r2SCAN predicts that non-polar orthorhombic (Pbcn) HfO2 with Ba on 3.12% of the cation sites and Mo on 3.12% of the cation sites (stress-free, one quasi-random Hf30BaMoO64 cell) (remark: not checked against measurements) has a calculated band gap (counting any defect levels) of 2.44 eV.

DD-PBE0 on r2SCAN+rVV10 geometries gives perovskite-type BaZrO$_3$ co-doped on the Ba sublattice with 1 La and 1 Na per 8 formula units (most stable of the configurations tested, unstressed P$\bar{4}$m2 structure) (remark: not checked against measurements) a calculated band gap of 5.29 eV.

HSE06 on r2SCAN+rVV10 geometries predicts that a 2D Al$_2$O$_3$ monolayer of the α-In$_2$Se$_3$ structure type (polar starting point (bottom metal in tetrahedra, top metal in octahedra), relaxed) (remark: not checked against measurements; another form is lower than the polar one; the conduction edge is a shallow state that may depend on the vacuum's width) has a calculated band gap of 4.10 eV.

HSE06 on r2SCAN+rVV10 geometries gives polar orthorhombic (Pca21) HfO2 with Y on 6.25% of the cation sites and Mo on 3.12% of the cation sites (stress-free, one quasi-random Hf29Y2MoO64 cell, uniform polarization reversal with the polar and spacer layers swapping roles) (remark: another path to the same state is lower) a calculated band gap (at the transition state) of 3.62 eV.